{"formula": "4H-silicon carbide", "case": "complex of an aluminum-on-silicon substitution and interstitial carbon, 4H polytype, charge 0, spin 1/2, on the quasi-cubic site of Si, about Cs symmetry, nucleus: C with 3 Si at 1.85 to 1.86 Å and 1 Al at 1.94 Å, 2.84 Å from the atom with the most spin, mean of 2 alike", "xc": "DD-PBE0 on HSE06 geometries", "isotropic ¹³C hyperfine coupling constant [MHz]": 12.2, "axial component b of the carbon-13 hyperfine tensor (A∥ = a + 2b) [MHz]": 1.34, "Voronoi atomic spin population ρ [electrons]": 0.012}